Computed values

With RPBE on r²SCAN geometries, we obtain for sodium impurity atoms dissolved in hexagonal zirconium diboride in P6/mmm, No. 191 (rich limits from the elemental reference phases or the onset of spontaneous vacancy formation, neglecting secondary compound phases) (remark: the same calculation in r2SCAN missed its lab check; may not be converged with the cell's size; this route is in doubt) a Q (V_Zr mechanism, equilibrium, Zr-rich, from the most stable site) of 10.23 eV and an activation energy for Zr-vacancy-mediated diffusion at equilibrium under B-rich conditions, referenced to the most stable site of 7.25 eV. Calculations on dissolved Cr in ZrSi2 in Cmcm (rich limits set by the pure elements or spontaneous vacancies, ignoring other compounds) with r2SCAN meta-GGA (remark: this method missed its lab check; may not be converged with the cell's size; this route is in doubt) yield a Q (V_Zr mechanism, equilibrium, Zr-rich, from the most stable site) of 9.31 eV and an activation energy for Zr-vacancy-mediated diffusion at equilibrium under Si-rich conditions, referenced to the most stable site of 5.94 eV. Calculations on cadmium impurity atoms dissolved in cubic zirconium mononitride in Fm-3m, No. 225 (rich limits from the elemental reference phases or the onset of spontaneous vacancy formation, neglecting secondary compound phases) with optB86b-vdW on r²SCAN geometries (remark: the same calculation in r2SCAN missed its lab check) yield a Q (V_Zr mechanism, equilibrium, Zr-rich, from the most stable site) of 6.80 eV, an activation energy for N-vacancy-mediated diffusion at equilibrium under Zr-rich conditions, referenced to the most stable site of 4.83 eV, an activation energy for Zr-vacancy-mediated diffusion at equilibrium under N-rich conditions, referenced to the most stable site of 3.98 eV and a Q (V_N mechanism, equilibrium, N-rich, from the most stable site) of 13.29 eV.